{"compound": "wurtzite ZnSe (11-20)", "system": "8.1 Å film", "method": "DFT-r2SCAN", "calculated lowest direct band-gap energy E_dir [eV]": 2.687, "experimental value": "bulk ZnSe (wurtzite, P63mc): band gap 2.8 eV (300 K, direct)"}
{"compound": "AlTaO₄", "space_group": "I4₁md", "method": "HSE06@PBE", "calculated lowest direct band-gap energy E_dir [eV]": 4.600}
{"compound": "hexagonal La₂O₃ (0001)", "space_group": "P-3m1", "system": "6.2 Å film", "method": "HSE06@PBE", "calculated lowest direct band-gap energy E_dir [eV]": 5.469, "experimental value": "La2O3 (C-form, Ia-3): optical gap 5.6 eV (film, onset of strong absorption, UV absorption edge)"}
{"compound": "SnHfO₃", "space_group": "R-3", "system": "ultrathin sheet, 2 layers", "method": "HSE06@PBE", "calculated lowest direct band-gap energy E_dir [eV]": 4.374}